Compound; Space group; Case; Theory; Remark; Result
Hf2Si0.5Ga0.5; I4/mcm; randomly mixed alloy; DFT-r2SCAN; -; formation energy -0.6 eV/atom
orthorhombic silver gallium sulfide; -; antisite Ga on the S sublattice, site 4a at 0.1 0.14 0.61; r2SCAN with HSE06 band edges; further charges may be stable; "zero phonon line (hole capture at charge 0) 1.31 eV; relaxation energy (hole capture at charge 0) 0.30 eV; mean phonon energy (hole capture at charge 0) 23 meV; lower bound on the Huang Rhys factor (hole capture at charge 0) 13.0; classical barrier to nonradiative capture (hole capture at charge 0) 0.84 eV; emission peak if radiative (hole capture at charge 0) 1.01 eV"
(101)-oriented orthorhombic lead tin sulfide PbSnS3 surface; Pnma; terminated by Pb over a half-occupied layer of S, S, PbS and Sn; r2SCAN+rVV10; -; outer atoms move out from slab middle (Pb) -0.22 Å
orthorhombic Mg2AsN3; Cmc2_1; Tb substitutional on Mg, in equilibrium with the phases into which the crystal would decompose; r2SCAN with HSE06 band edges; -; formation energy with Fermi level at valence band top (charge +1) -0.70 eV